First-principles data

rev-vdW-DF2 predicts that the reaction Al(EtCp)(CH3)* → Al(CH3)* + (EtCp)* on Al/Ru-terminated RuAl(110) (remark: this method puts whole depositions too far uphill; an adsorbate's ring lies on the surface, and has nearly left its metal) has a reaction energy (each species adsorbed separately) of -0.40 eV.

rev-vdW-DF2 predicts that the reaction Hf(CH3)(NH3)Cp2* → Hf(NH3)Cp2* + CH3* on Hf/N-terminated HfN(100) (remark: this method puts whole depositions too far uphill) has a reaction energy (each species adsorbed separately) of -1.11 eV.

r2SCAN+rVV10 gives the etch step (*Br)2(*O)2(*OH)Zn → the surface without it + ZnBr2(g) (ZnBr2 leaving; once the site has reacted with 2 HBr) on adsorbate-free wurtzite ZnO(101̄0) (simulation cell with a 1.34 nm² cross-section parallel to the surface) (remark: not checked against measurements) a reaction energy (to the separated products) of 3.16 eV and a desorption energy of the gaseous product of 2.97 eV.

optB88-vdW//rev-vdW-DF2 predicts that cleavage of Al(CH₃)Br* into Al(CH₃)* + Br* on a D0₂₃ ZrAl₃(110) slab terminated by Al (remark: this method puts whole depositions too far uphill) has a reaction energy (each species adsorbed separately) of -0.06 eV.